[r²SCAN with semicore states] InGaZnO₄ (amorphous, low density, 4.75 g/cm³), O atom (bonded to 1 Ga and 2 Zn at 1.81 to 1.99 Å), defect-free, quenched sample 6 (remark: such values missed their lab check; a learned potential made the glass): C_Q(¹⁷O) = 5.40 MHz